1. La6N4TeS [#12]: PBEsol DOS within ~0.4 eV of EF 0.253 states/eV per atom